Simulation summary

| Crystal | Functional | Remark | Density [g/cm³] | Young's modulus [GPa] | Mean coordination of the cations | Mean bond length [Å] | Formation energy [eV/atom] |
|---|---|---|---|---|---|---|---|
| amorphous HfScYZrOx (Hf:Sc:Y:Zr = 49:22:18:11) | r²SCAN+rVV10 | a learned potential made the glass | 7.199 | 141 | 6.36 | 2.150 | -3.78 |
| amorphous Hf-La-Sc-O-N (cation ratio Hf:La:Sc = 51:29:20, N/(N+O) = 0.19) | r²SCAN+rVV10 | a learned potential made the glass | 7.613 | 123 | 6.17 | 2.239 | -3.34 |
| amorphous Si-Ca-O-N (cation ratio Si:Ca = 51:49, N/(N+O) = 0.33) | r²SCAN+rVV10 | a learned potential made the glass | 2.908 | 103 | 5.01 | 2.116 | -2.56 |
| amorphous InSnAlGaOx (In:Sn:Al:Ga = 38:24:21:17) | r²SCAN+rVV10 | a learned potential made the glass | 5.932 | 124 | 5.35 | 2.036 | -2.10 |